- adsorbed SiCl2F2 on Si-terminated tetragonal WSi2(112): detailed balance with unit sticking on r²SCAN+rVV10//rev-vdW-DF2 (remark: the same calculation in rev-vdW-DF2 missed its lab check on binding energies) log10 of the desorption rate constant in s⁻¹ (200 °C) 13.0, log10 of the desorption rate constant in s⁻¹ (300 °C) 13.4, log10 of the desorption rate constant in s⁻¹ (400 °C) 13.7
- initially bare Pt(111), after adsorbing 1.2 Br per nm², 0.80 nm² cell: r²SCAN+rVV10 (remark: from a provisional projection; r2SCAN+rVV10's magnetism here may be an artefact) mean Br-Pt ICOHP (added Br bonded to 3 Pt, in an fcc hollow) -1.67 eV, mean Br-Pt bond order ICOBI (added Br bonded to 3 Pt, in an fcc hollow) 0.26